| Formula | Symmetry | System | Method | Result |
|---|---|---|---|---|
| MnFe$_2$Al$_3$ | P4/mmm, no. 123 | - | DFT-PBEsol | softest optical mode frequency at q = 0 (negative if unstable) 173.6 cm^-1 |
| TlTeS | P1, no. 1 | +2.25% biaxial strain in the (001) plane | DD-r²SCANH | computed lowest direct band-gap energy E$_{dir}$ 1.675 eV |